Computed values

We ran r2SCAN meta-GGA on Cu2NiCo (space group P4mm) (-3.6% biaxial strain in the (001) plane) and found that its electronic DOS in a window of about ±0.4 eV centered on the Fermi energy is 0.644 states/eV per atom, its spin polarisation in the vicinity of the Fermi level is -55.66 % and its maximum atom-resolved spin moment is 1.851 Bohr magnetons.
We ran GFN1-xTB (tight binding) on ordered Sn0.625Ge0.375 (space group P-43m) and found that its average volume per atom is 29.6 Å³/atom.